Calculated properties

MgCd3Se4 (P-43m) | strained cells' levels (r2SCAN, without spin-orbit coupling) | deformation potential constant for holes: 1.1 eV
Ba3BiN (P63/mmc) | DFT-r2SCAN | modulus of rigidity (G): 14 GPa | E-modulus: 36 GPa